Computed values

amorphous InGaZnO4 of low density (4.75 g/cm³), Zn atom (bonded to 4 O at 1.90 to 1.98 Å), defect-free, quenched sample 4 by LAK on r2SCAN geometries (remark: such values missed their lab check; a learned potential made the glass) -> C_Q(⁶⁷Zn) -5.8 MHz
the gas-phase dissociation CClBr2 → CBr2 + Cl by B2GP-PLYP-D3(BJ)//ωB97X-D3(BJ) (remark: not checked against measurements) -> dissociation energy at 0 K 2.98 eV
amorphous mixed oxide of indium, gallium and zinc in the atomic proportions 2:1:2, Ga atom (bonded to 4 O at 1.83 to 1.88 Å), defect-free, quenched sample 2 by r2SCAN (remark: such values missed their lab check; a learned potential made the glass) -> ⁷¹Ga QCC (C_Q) 22.1 MHz, quadrupole asymmetry parameter η 0.03
an O vacancy near the interface of amorphous SiO2 on amorphous InGaZnO4, 1.5 Å into the amorphous SiO2 from interface 2, at a site bonded to 2 Si by HISS (remark: one site in one model; one charge is only metastable; includes a wider rearrangement of the stack; not converged with the cell's size; the same calculation in HSE06 missed its lab check) -> defect level (+2/+1) above EV of a-InGaZnO4 5.52 eV